Relaxed structures from a DFT study of an Al vacancy near the interface of pseudomorphic Al0.5Ga0.5N on GaN(0001)

They can include metastable forms and reference structures, such as a clean host or a free molecule. Learned potentials proposed many of the starting structures, and made any amorphous part.

A periodic cell (Al79Ga240N320, charge -1, net moment 2 μB), relaxed in HSE06:
639
Lattice="12.7344 11.0283 0 -12.7344 11.0283 0 0 0 25.6158" pbc="T T T"
N 0.001 1.839 0.725
N -4.778 4.594 0.682
N -1.591 4.596 0.726
N 1.589 4.594 0.681
N 4.777 4.597 0.723
N -6.37 7.351 0.681
N -3.182 7.353 0.726
N -0.003 7.351 0.681
N 3.185 7.354 0.725
N 6.365 7.351 0.677
N -11.141 10.111 0.725
N -7.962 10.108 0.681
N -4.774 10.111 0.725
N -1.595 10.108 0.68
N 1.593 10.111 0.725
N 4.773 10.109 0.679
N 7.96 10.111 0.723
N 11.14 10.108 0.679
N -9.554 12.865 0.681
N -6.366 12.868 0.723
N -3.186 12.866 0.677
N 0.001 12.868 0.723
N 3.181 12.866 0.68
N 6.368 12.868 0.725
N 9.548 12.865 0.681
N -4.778 15.623 0.676
N -1.591 15.625 0.72
N 1.589 15.623 0.679
N 4.777 15.625 0.725
N -3.182 18.382 0.72
N -0.003 18.38 0.678
N 3.185 18.382 0.725
Ga -3.189 3.673 1.335
Ga 0.004 3.679 1.348
Ga 3.179 3.674 1.334
Ga -4.781 6.43 1.335
Ga -1.587 6.436 1.349
Ga 1.586 6.431 1.334
Ga 4.781 6.436 1.346
Ga -9.547 9.193 1.348
Ga -6.373 9.188 1.334
Ga -3.179 9.194 1.347
Ga -0.006 9.188 1.334
Ga 3.188 9.194 1.347
Ga 6.362 9.188 1.332
Ga 9.555 9.193 1.345
Ga -7.964 11.945 1.334
Ga -1.598 11.945 1.332
Ga 4.77 11.945 1.334
Ga 7.963 11.95 1.347
Ga 11.137 11.944 1.334
Ga -11.138 11.95 1.348
Ga -4.771 11.951 1.346
Ga 1.596 11.951 1.347
Ga -6.362 14.708 1.345
Ga -3.189 14.702 1.331
Ga 0.003 14.708 1.345
Ga 3.177 14.702 1.334
Ga 6.371 14.707 1.348
Ga -4.781 17.459 1.331
Ga -1.588 17.464 1.344
Ga 1.585 17.459 1.333
Ga 4.779 17.464 1.348
Ga -0.006 20.216 1.333
N -3.186 3.675 3.295
N 0.001 3.677 3.303
N 3.181 3.675 3.294
N -4.778 6.432 3.295
N -1.591 6.434 3.303
N 1.589 6.432 3.294
N 4.777 6.435 3.3
N -9.55 9.191 3.303
N -6.37 9.189 3.294
N -3.182 9.191 3.302
N -0.003 9.19 3.294
N 3.185 9.192 3.301
N 6.364 9.19 3.292
N 9.552 9.192 3.3
N -11.142 11.948 3.303
N -7.961 11.946 3.294
N -4.774 11.949 3.3
N -1.594 11.947 3.292
N 1.593 11.949 3.301
N 4.773 11.947 3.294
N 7.96 11.949 3.302
N 11.14 11.946 3.294
N -6.366 14.706 3.299
N -3.186 14.704 3.29
N 0.001 14.706 3.299
N 3.181 14.704 3.294
N 6.368 14.705 3.303
N -4.778 17.461 3.29
N -1.591 17.463 3.299
N 1.589 17.461 3.293
N 4.776 17.463 3.303
N -0.003 20.218 3.293
Ga -0.002 1.837 3.933
Ga -4.776 4.595 3.936
Ga -1.593 4.595 3.933
Ga 1.592 4.596 3.935
Ga 4.775 4.595 3.931
Ga -6.367 7.353 3.936
Ga -3.185 7.352 3.932
Ga 0 7.353 3.935
Ga 3.182 7.352 3.931
Ga 6.368 7.353 3.933
Ga -11.145 10.109 3.932
Ga -7.959 10.11 3.935
Ga -4.777 10.109 3.931
Ga -1.592 10.111 3.935
Ga 1.59 10.11 3.932
Ga 4.776 10.11 3.935
Ga 7.957 10.108 3.931
Ga 11.142 10.109 3.935
Ga -9.55 12.867 3.934
Ga -6.368 12.867 3.931
Ga -3.183 12.868 3.933
Ga -0.002 12.867 3.931
Ga 3.183 12.867 3.936
Ga 6.365 12.865 3.933
Ga 9.551 12.866 3.936
Ga -4.775 15.625 3.933
Ga -1.594 15.623 3.93
Ga 1.591 15.624 3.935
Ga 4.773 15.623 3.932
Ga -3.186 18.38 3.93
Ga -0.001 18.381 3.934
Ga 3.181 18.38 3.932
N -0.001 1.837 5.891
N -4.776 4.595 5.893
N -1.593 4.594 5.891
N 1.591 4.596 5.891
N 4.775 4.595 5.888
N -6.368 7.352 5.892
N -3.185 7.352 5.89
N -0.001 7.353 5.892
N 3.182 7.353 5.887
N 6.367 7.353 5.888
N -11.144 10.109 5.89
N -7.96 10.109 5.891
N -4.777 10.108 5.887
N -1.593 10.11 5.89
N 1.59 10.11 5.889
N 4.775 10.11 5.89
N 7.958 10.109 5.887
N 11.142 10.109 5.89
N -9.552 12.866 5.89
N -6.368 12.867 5.888
N -3.184 12.867 5.887
N -0.002 12.867 5.887
N 3.182 12.867 5.891
N 6.366 12.866 5.89
N 9.55 12.866 5.892
N -4.776 15.624 5.886
N -1.593 15.623 5.885
N 1.591 15.624 5.89
N 4.774 15.623 5.89
N -3.185 18.381 5.885
N -0.001 18.381 5.889
N 3.182 18.38 5.89
Ga -3.184 3.675 6.527
Ga -0.001 3.676 6.527
Ga 3.184 3.677 6.525
Ga -4.776 6.433 6.527
Ga -1.593 6.433 6.526
Ga 1.592 6.434 6.527
Ga 4.775 6.435 6.524
Ga -9.553 9.19 6.527
Ga -6.367 9.191 6.527
Ga -3.185 9.191 6.526
Ga -0.001 9.192 6.527
Ga 3.182 9.191 6.527
Ga 6.367 9.19 6.527
Ga 9.549 9.188 6.528
Ga -11.143 11.947 6.527
Ga -7.959 11.948 6.525
Ga -4.775 11.948 6.524
Ga -1.593 11.949 6.527
Ga 1.588 11.948 6.528
Ga 4.774 11.947 6.528
Ga 7.957 11.945 6.528
Ga 11.142 11.946 6.528
Ga -6.365 14.707 6.529
Ga -3.185 14.706 6.528
Ga -0.004 14.705 6.527
Ga 3.181 14.705 6.527
Ga 6.365 14.703 6.527
Ga -4.775 17.461 6.528
Ga -1.595 17.461 6.527
Ga 1.589 17.461 6.527
Ga 4.773 17.461 6.527
Ga -0.002 20.217 6.528
N -3.185 3.675 8.483
N -0.001 3.675 8.485
N 3.182 3.676 8.48
N -4.776 6.432 8.483
N -1.593 6.432 8.485
N 1.591 6.434 8.482
N 4.772 6.436 8.477
N -9.552 9.19 8.485
N -6.368 9.189 8.482
N -3.185 9.189 8.484
N -0.001 9.19 8.482
N 3.181 9.192 8.484
N 6.366 9.192 8.479
N 9.549 9.191 8.482
N -11.143 11.947 8.486
N -7.961 11.946 8.48
N -4.775 11.944 8.477
N -1.592 11.947 8.479
N 1.588 11.948 8.485
N 4.773 11.948 8.482
N 7.957 11.946 8.486
N 11.142 11.947 8.483
N -6.365 14.706 8.486
N -3.185 14.705 8.477
N -0.002 14.704 8.481
N 3.182 14.705 8.482
N 6.365 14.703 8.485
N -4.776 17.462 8.477
N -1.593 17.462 8.478
N 1.59 17.462 8.482
N 4.774 17.461 8.485
N -0.001 20.219 8.482
Ga -0.002 1.836 9.121
Ga -4.776 4.594 9.118
Ga -1.594 4.594 9.12
Ga 1.593 4.596 9.117
Ga 4.774 4.599 9.113
Ga -6.368 7.352 9.118
Ga -3.186 7.352 9.12
Ga 0 7.353 9.118
Ga 3.183 7.353 9.121
Ga 6.37 7.352 9.123
Ga -11.146 10.107 9.121
Ga -7.959 10.109 9.117
Ga -4.776 10.11 9.121
Ga -1.592 10.113 9.12
Ga 1.589 10.111 9.122
Ga 4.777 10.109 9.12
Ga 7.957 10.104 9.127
Ga 11.14 10.107 9.121
Ga -9.549 12.868 9.118
Ga -6.365 12.864 9.113
Ga -3.184 12.871 9.123
Ga -0.007 12.869 9.126
Ga 3.181 12.867 9.119
Ga 6.364 12.863 9.122
Ga 9.55 12.864 9.119
Ga -4.766 15.63 9.136
Ga -1.597 15.624 9.129
Ga 1.587 15.623 9.121
Ga 4.771 15.622 9.121
Ga -3.187 18.378 9.129
Ga -0.005 18.379 9.121
Ga 3.179 18.378 9.121
N -0.002 1.837 11.08
N -4.774 4.594 11.074
N -1.596 4.592 11.079
N 1.592 4.597 11.073
N 4.768 4.601 11.067
N -3.187 7.347 11.079
N -6.366 7.351 11.074
N 0 7.351 11.073
N 3.175 7.354 11.079
N 6.36 7.356 11.061
N -11.144 10.109 11.08
N -7.957 10.108 11.073
N -4.779 10.102 11.079
N -1.591 10.107 11.072
N 1.585 10.11 11.08
N 4.773 10.114 11.073
N 7.954 10.106 11.082
N 11.145 10.112 11.073
N -9.546 12.869 11.076
N -6.367 12.858 11.067
N -3.186 12.86 11.061
N -0.008 12.867 11.082
N 3.182 12.87 11.074
N 6.363 12.864 11.08
N 9.552 12.866 11.075
N -4.766 15.63 11.085
N -1.594 15.627 11.07
N 1.593 15.626 11.073
N 4.772 15.621 11.079
N -3.182 18.38 11.07
N 0.003 18.384 11.074
N 3.181 18.378 11.079
Ga -3.187 3.672 11.717
Ga 0.002 3.677 11.705
Ga 3.185 3.68 11.716
Ga -4.779 6.429 11.717
Ga -1.591 6.432 11.706
Ga 1.589 6.433 11.717
Ga 4.783 6.442 11.704
Ga -9.55 9.19 11.706
Ga -6.369 9.187 11.717
Ga -3.18 9.19 11.706
Ga -0.005 9.189 11.718
Ga 3.183 9.196 11.707
Ga 6.362 9.181 11.729
Ga 9.55 9.179 11.72
Ga -11.139 11.949 11.707
Ga -7.955 11.946 11.716
Ga 4.768 11.947 11.719
Ga 7.959 11.942 11.71
Ga 11.14 11.943 11.719
Ga -4.765 11.951 11.704
Ga -1.604 11.95 11.729
Ga 1.586 11.953 11.71
Ga -6.347 14.717 11.662
Ga -0.012 14.712 11.72
Ga 3.175 14.705 11.719
Ga 6.367 14.703 11.707
Ga -1.599 17.459 11.713
Ga 1.584 17.459 11.719
Ga 4.775 17.461 11.707
Ga -0.006 20.216 11.719
Ga -3.187 14.704 11.792
Ga -4.779 17.462 11.792
N -6.605 14.567 13.572
N -3.215 3.659 13.685
N 0.026 3.696 13.661
N 3.133 3.661 13.686
N -4.806 6.411 13.685
N -1.562 6.445 13.662
N 1.559 6.415 13.686
N 4.792 6.471 13.663
N -9.521 9.203 13.661
N -6.397 9.165 13.686
N -3.151 9.191 13.662
N -0.025 9.155 13.685
N 3.204 9.219 13.663
N 6.302 9.225 13.69
N 9.603 9.245 13.666
N -7.996 11.908 13.686
N -4.735 11.942 13.662
N -1.598 11.875 13.69
N 4.735 11.949 13.686
N 11.12 11.943 13.687
N -11.109 11.967 13.663
N 1.622 11.967 13.664
N 7.989 11.972 13.663
N -3.037 14.56 13.654
N 0.069 14.726 13.666
N 3.163 14.695 13.686
N 6.4 14.724 13.661
N 1.566 17.449 13.687
N -1.556 17.485 13.664
N 4.807 17.479 13.662
N -4.827 17.665 13.654
N -0.024 20.207 13.687
Ga 0.006 1.843 14.279
Al -4.777 4.591 14.266
Ga -1.593 4.593 14.279
Al 1.579 4.598 14.265
Ga 4.734 4.646 14.297
Al -6.368 7.347 14.266
Ga -3.182 7.345 14.28
Al -0.001 7.345 14.267
Ga 3.179 7.369 14.278
Al 6.375 7.381 14.259
Ga -11.139 10.11 14.278
Al -7.962 10.094 14.265
Ga -4.765 10.097 14.279
Al -1.584 10.085 14.269
Ga 1.586 10.117 14.278
Al 4.758 10.132 14.268
Ga 7.961 10.102 14.268
Al 11.147 10.119 14.266
Ga -6.345 12.805 14.297
Al -9.548 12.866 14.264
Al -3.157 12.86 14.259
Ga -0.01 12.875 14.269
Al 3.175 12.876 14.266
Ga 6.368 12.868 14.277
Al 9.55 12.864 14.265
Ga -1.616 15.61 14.261
Al 1.597 15.627 14.266
Ga 4.781 15.625 14.279
Ga -3.208 18.371 14.261
Al -0.009 18.378 14.263
Ga 3.184 18.379 14.279
N 0.032 1.858 16.24
N -4.808 4.575 16.164
N -1.565 4.61 16.24
N 1.553 4.578 16.164
N 4.79 4.618 16.245
N -6.399 7.33 16.164
N -0.034 7.328 16.166
N -3.156 7.362 16.241
N 3.206 7.373 16.242
N 6.316 7.354 16.171
N -11.11 10.127 16.239
N -7.991 10.083 16.164
N -4.746 10.118 16.241
N -1.623 10.075 16.169
N 1.615 10.127 16.241
N 4.731 10.103 16.169
N 7.986 10.13 16.237
N 11.118 10.1 16.166
N -9.582 12.848 16.164
N -3.21 12.823 16.171
N 9.519 12.849 16.164
N -6.341 12.868 16.245
N 0.028 12.882 16.238
N 3.148 12.854 16.165
N 6.394 12.885 16.239
N -1.549 15.645 16.241
N 1.568 15.609 16.167
N 4.807 15.641 16.24
N -3.145 18.411 16.24
N -0.029 18.366 16.165
N 3.214 18.397 16.24
N -4.815 15.602 16.433
Ga -3.194 3.669 16.806
Al 0.002 3.68 16.803
Ga 3.161 3.67 16.808
Ga -4.785 6.425 16.807
Al -1.587 6.433 16.803
Ga 1.582 6.429 16.807
Al 4.779 6.448 16.806
Al -9.547 9.19 16.802
Ga -6.375 9.18 16.806
Al -3.178 9.187 16.804
Ga -0.008 9.18 16.808
Al 3.184 9.199 16.803
Ga 6.351 9.199 16.801
Al 9.559 9.199 16.792
Al -11.138 11.95 16.8
Ga -7.975 11.93 16.807
Al -4.762 11.944 16.806
Ga -1.594 11.931 16.802
Ga 4.762 11.95 16.806
Al 7.963 11.95 16.797
Ga 11.135 11.945 16.805
Al 1.593 11.954 16.798
Al -6.414 14.678 16.813
Ga -3.15 14.675 16.77
Al 0.009 14.71 16.792
Ga 3.175 14.703 16.806
Al 6.372 14.707 16.802
Ga -4.785 17.508 16.77
Al -1.589 17.465 16.792
Ga 1.581 17.458 16.804
Al 4.78 17.463 16.802
Ga -0.008 20.214 16.803
N 0.032 3.697 18.699
N -1.558 6.452 18.699
N 4.805 6.455 18.702
N -9.517 9.209 18.698
N -3.15 9.206 18.7
N 3.215 9.212 18.7
N 9.585 9.217 18.694
N -11.109 11.967 18.697
N -4.743 11.962 18.702
N 1.626 11.967 18.697
N 7.993 11.97 18.696
N -6.35 14.715 18.707
N 0.038 14.723 18.695
N 6.402 14.725 18.698
N -1.556 17.483 18.695
N 4.81 17.481 18.698
N -3.216 3.659 18.767
N 3.147 3.657 18.768
N -4.808 6.414 18.768
N 1.559 6.414 18.769
N -6.4 9.17 18.768
N -0.031 9.169 18.77
N 6.332 9.18 18.767
N -7.994 11.925 18.768
N -1.62 11.923 18.767
N 4.742 11.933 18.768
N 11.112 11.933 18.767
N -3.208 14.679 18.761
N 3.154 14.688 18.768
N 1.561 17.445 18.767
N -4.809 17.455 18.761
N -0.031 20.203 18.767
Ga 0.008 1.843 19.334
Al -4.782 4.591 19.334
Ga -1.585 4.599 19.335
Al 1.583 4.593 19.336
Ga 4.775 4.604 19.339
Al -6.374 7.348 19.335
Al -0.006 7.348 19.335
Ga -3.176 7.355 19.336
Ga 3.189 7.36 19.335
Al 6.361 7.354 19.328
Ga -11.135 10.114 19.333
Al -7.966 10.102 19.335
Ga -4.767 10.11 19.336
Al -1.597 10.104 19.334
Ga 1.598 10.116 19.334
Al 4.768 10.11 19.333
Ga 7.967 10.116 19.329
Al 11.136 10.108 19.33
Al -9.558 12.862 19.335
Ga -6.36 12.862 19.339
Al -3.186 12.861 19.328
Ga 0.008 12.872 19.33
Al 3.176 12.865 19.333
Ga 6.375 12.872 19.333
Al 9.544 12.864 19.333
Al -4.778 15.623 19.308
Ga -1.582 15.629 19.323
Al 1.586 15.621 19.331
Ga 4.784 15.628 19.334
Ga -3.175 18.388 19.323
Al -0.007 18.378 19.33
Ga 3.191 18.384 19.334
N -4.811 4.575 21.228
N 1.556 4.575 21.229
N -6.402 7.331 21.228
N -0.036 7.331 21.229
N 6.33 7.334 21.224
N -7.994 10.088 21.228
N -1.627 10.087 21.228
N 4.739 10.091 21.227
N 11.108 10.091 21.226
N -9.586 12.846 21.228
N -3.219 12.844 21.224
N 3.148 12.847 21.227
N 9.515 12.847 21.227
N -4.812 15.603 21.212
N 1.557 15.604 21.226
N -0.035 18.362 21.225
N 0.031 1.856 21.297
N -1.562 4.612 21.298
N 4.803 4.614 21.299
N -3.154 7.368 21.298
N 3.212 7.371 21.298
N -11.112 10.128 21.297
N -4.746 10.125 21.298
N 1.621 10.128 21.297
N 7.989 10.129 21.295
N -6.338 12.882 21.299
N 0.03 12.884 21.295
N 6.397 12.885 21.297
N -1.561 15.642 21.291
N 4.806 15.641 21.297
N -3.153 18.4 21.291
N 3.214 18.398 21.297
Ga -3.194 3.67 21.864
Al 0.004 3.679 21.866
Ga 3.172 3.67 21.865
Ga -4.786 6.427 21.865
Al -1.587 6.436 21.866
Ga 1.581 6.428 21.865
Al 4.78 6.439 21.863
Al -9.546 9.193 21.865
Ga -6.378 9.184 21.864
Al -3.178 9.192 21.866
Ga -0.01 9.185 21.864
Al 3.188 9.195 21.865
Ga 6.357 9.186 21.86
Al 9.555 9.194 21.86
Ga -7.97 11.941 21.865
Al -4.769 11.949 21.864
Ga -1.602 11.942 21.86
Ga 4.764 11.943 21.863
Ga 11.132 11.942 21.862
Al -11.138 11.95 21.865
Al 1.596 11.952 21.864
Al 7.964 11.951 21.864
Al -6.36 14.709 21.858
Ga -3.195 14.7 21.853
Al 0.004 14.708 21.861
Ga 3.172 14.7 21.862
Al 6.372 14.707 21.865
Ga -4.785 17.455 21.852
Al -1.588 17.465 21.858
Ga 1.581 17.456 21.861
Al 4.78 17.464 21.866
Ga -0.011 20.213 21.861
N -3.218 3.657 23.824
N 0.035 3.697 23.762
N 3.149 3.657 23.823
N -4.81 6.414 23.824
N 1.557 6.414 23.824
N -1.557 6.453 23.762
N 4.81 6.455 23.759
N -9.516 9.211 23.761
N -6.402 9.171 23.824
N -3.149 9.21 23.761
N -0.034 9.171 23.823
N 3.218 9.211 23.761
N 6.333 9.172 23.82
N 9.586 9.212 23.757
N -7.994 11.928 23.823
N -1.626 11.928 23.821
N 4.741 11.929 23.822
N 11.108 11.929 23.822
N -11.108 11.968 23.761
N -4.74 11.967 23.759
N 1.627 11.968 23.76
N 7.994 11.969 23.76
N -6.332 14.725 23.756
N -3.218 14.685 23.816
N 0.035 14.725 23.758
N 3.149 14.685 23.822
N 6.402 14.725 23.761
N -4.81 17.442 23.816
N 1.558 17.443 23.821
N -1.557 17.483 23.756
N 4.81 17.482 23.761
N -0.034 20.2 23.821
Ga 0.005 1.841 24.389
Al -4.78 4.593 24.398
Ga -1.587 4.598 24.39
Al 1.588 4.593 24.398
Ga 4.782 4.599 24.386
Al -6.372 7.35 24.398
Ga -3.179 7.355 24.39
Al -0.004 7.351 24.398
Ga 3.189 7.356 24.388
Al 6.364 7.351 24.393
Ga -11.138 10.112 24.388
Al -7.963 10.107 24.398
Ga -4.77 10.113 24.389
Al -1.596 10.108 24.397
Ga 1.597 10.113 24.388
Al 4.772 10.108 24.396
Ga 7.964 10.113 24.386
Al 11.138 10.107 24.395
Al -9.555 12.864 24.398
Ga -6.362 12.871 24.386
Al -3.187 12.866 24.393
Ga 0.005 12.87 24.386
Al 3.179 12.865 24.397
Ga 6.372 12.87 24.389
Al 9.547 12.864 24.397
Al -4.779 15.622 24.392
Ga -1.588 15.627 24.383
Al 1.587 15.622 24.395
Ga 4.78 15.627 24.389
Ga -3.179 18.384 24.383
Al -0.005 18.379 24.395
Ga 3.188 18.384 24.389
